Q: What does PET-MAD-S 1.6 (machine-learned potential) give for cubic AlGaW$_{6}$ (space group Pm$\bar{3}$) (-1.2% [110] uniaxial strain)?
A: The V/N is 15 Å³ per atom.

Q: What does WC give for cubic Co$_{2}$W (space group Fd$\bar{3}$m)?
A: The density of electronic states g(E) within roughly 0.2 eV on either side of the Fermi level is 1.645 states/eV per atom.

Q: What does PET-OMat-S (machine-learned potential) give for monoclinic VTiTa$_{2}$Ge$_{4}$ (space group P2/m)?
A: The G$_{H}$ is 40.83 GPa and the Hill Young's modulus E$_{H}$ is 111.8 GPa.

Task: estimate the WC result for AlN (space group F-43m) (remark: doubtful: it includes the strain energy of another functional's geometry).
Answer: formation energy from the elements -1.5 eV atom⁻¹
Experiment gives AlN (P63mc) a formation enthalpy of -76.5 kcal/mol (298 K).

Task: estimate the PBE0@PBE result for monoclinic SnGeSiS$_{6}$ (space group Cc) (P = 1 GPa).
Answer: calculated lowest direct bandgap 3.531 eV

Task: estimate the LDA result for α-silicon nitride.
Answer: directional harmonic mean hole mass ⟨1/m$_{h}$*⟩⁻¹ 1.357 m_e

Task: estimate the PBEsol result for tetragonal VLuS$_{4}$ (space group I4$_{1}$/amd) (-2% [110] uniaxial strain).
Answer: directional harmonic mean hole mass ⟨1/m$_{h}$*⟩⁻¹ 1.043 m_e, energy difference ΔE with respect to the unstrained lattice 0.689 meV per atom and uniaxial stress (+ tensile, − compressive) -0.473 GPa

Q: What does r²SCAN give for hexagonal Mo$_{2}$WC$_{3}$ (space group P$\bar{6}$m2) (+2% [1$\bar{1}$00] uniaxial strain)?
A: The density of electronic states g(E) within roughly 0.2 eV on either side of the Fermi level is 0.188 states/eV per atom, the energy difference ΔE with respect to the unstrained lattice is 7.569 meV per atom and the uniaxial stress (+ tensile, − compressive) is 11.58 GPa.